Crystal  System  Functional  Remark  Et − Ev (+1/0), Si [eV]
interstitial H near the interface of SiO2 on Si(110)  0.1 Å into the Si from interface 2, bonded to 2 Si at charge +1, bonded to 1 Si at charge -1  TASK  one site in one model; a metastable level in HSE06; its depth differs with its charge; the same calculation in HSE06 missed its lab check  0.73